bare Ir(111), surface Ir atom (bonded to H and 9 Ir; level with the adsorbate-free surface's top heavy atom; one of 2 alike) beside reacted PH3 (split into PH2 (on Ir) and H (on Ir)), coverage 0.98 per nm²
functional: PBEsol ΔSCF on r2SCAN+rVV10 geometries
remark: its lab check passed, but had no case like this; other products may be lower
core-level Ir 4f7/2 binding energy (from the Fermi level, calibrated to one measured line): 60.32 eV
core-level Ir 4f7/2 binding-energy shift (relative to the substrate's own line): -0.49 eV